{"formula": "Pb2K2AsSb", "sg": "P3m1", "xc": "DFT (r2SCAN)", "lattice constant a [Å]": 4.452, "lattice constant c [Å]": 12.52}